| Compound | Space group | Theory | Result |
|---|---|---|---|
| TaZrN2 | Pmc21 | PET-OMAD-S (machine-learned potential) | energy of formation -1.2 eV per atom |
| orthorhombic TiAuZnGa | Pmmm, orthorhombic | DFT (PBEsol) | Poisson's ratio (Hill average) 0.313; longitudinal speed of sound in a polycrystal 4.539 km/s; transverse speed of sound in a polycrystal 2.369 km/s; elastic Debye temperature 317.6 K |